{"compound": "SrAg", "space_group": "P4/mmm", "method": "PBEsol", "remark": "doubtful: the cell and its end members may not have kept one structure", "alloy formation energy referenced to the Fm3̄m phases of strontium and silver [meV/atom]": -222.8}